Formula  Symmetry  Case  Method  Remark  Result
(10-11)-oriented MgSnP surface  R-3m  7.6 Å thick layer  MGGAC  -  vacuum work function 4.51 eV
(110)-oriented fluorite-type PtSn2 surface  -  4.6 Å thick layer  HSE12s+SOC  -  calculated electronic band gap 0.00 eV
CuZn2Al  -  (100)-cut slab, with a thickness of about 9 Å, orientation given in the ordered crystal's own axes  HSE06 hybrid DFT  doubtful  average DOS within approximately ±0.2 eV of the Fermi level 0.227 states/eV per atom
(110)-oriented ZrNH surface  F-43m  8.8 Å thick layer  r²SCAN+SOC  -  EA 2.82 eV
(10-10)-oriented Ti3Co2Cu surface  P-3m1  10.9 Å thick layer  SevenNet-l3i5 (machine-learned potential)  -  surface energy 1.68 J/m^2
Ge5Sb3  Pm-3m  -  DFT (PBEsol)  -  calculated electronic band gap 0.00 eV
Cu2Sb2S5  C2/m  -  HSE06+D3(BJ)  doubtful: it includes the strain energy of another functional's geometry  formation enthalpy -0.20 eV/atom
In2Au2Sn  P-3m1  -  DFT (PBEsol)  -  average DOS within approximately ±0.2 eV of the Fermi level 0.362 states/eV per atom; VRH shear modulus G 9.35 GPa; Young's modulus E in the Hill approximation 26.84 GPa; elastic stiffness constant C11 82.93 GPa; elastic stiffness constant C12 61.03 GPa; elastic stiffness constant C13 65.66 GPa
ZrBrCl  P21/m  2D sheet, 1-layer slab  HSE06+D3  -  calculated direct band gap 1.149 eV; directionally averaged hole effective mass (harmonic mean) 0.948 m0
Ti5Ru8Al3  P2/m  neutral Ru-on-Ti antisite (next to 1 Al, 8 Ru and 5 Ti), relative to the pure elements, supercell of 32 atoms  PET-OMAD-S (machine-learned potential)  -  E_f 2.71 eV
Sn2PtS6  -  neutral Sn-on-S antisite (next to 3 Sn) in a sheet, relative to the pure elements, supercell of 27 atoms  PET-OMat-S (machine-learned potential)  -  E_f 2.47 eV
InMoO4F  C2/m  P substituting for O (site 3 of 3), 1 in 16  DFT (PBEsol)  -  substitution energy 4.98 eV